Simulation summary

When K on Mg's site in MgZn7Se8 (space group F-43m) (an ordered alloy) is calculated with DD-RSH-CAM, the nearest-neighbour K–Se distance, charge state -1 is 2.84 Å and the K dopant offset from the lattice site at q = -1 is 0.25 Å.